Calculated properties

amorphous HfO2 surface with 6.7 F atoms per nm², reaction [C4H9S]* + MoCl5 → Cl* + [C4H9S]MoCl4 at a full inhibitor layer of butanethiol (bound by BuSH + F* → C4H9S* + HF; 4.2 per nm²), less one molecule per cell,, supercell area 1.19 nm², p_gas = 10 Pa
functional: transition-state theory on HSE06-D3(BJ)//r²SCAN+rVV10
remark: not checked against measurements; from a constrained structure, not a true saddle; one patch of a glass that a learned potential made; the slab has a lower form; the top may be a constrained point on the way into the layer; with estimated vibrations
log10(net TOF / s⁻¹) at 250 °C, without competing reactions: 3.2
log10(net TOF / s⁻¹) at 400 °C, without competing reactions: 2.1
log10(net TOF / s⁻¹) at 550 °C, without competing reactions: 1.5